Task: estimate the r2SCAN+U+rVV10 result for Co<sub>2</sub>TaAsO<sub>6</sub> (space group P-3).
Answer: formation energy -1.95 eV/atom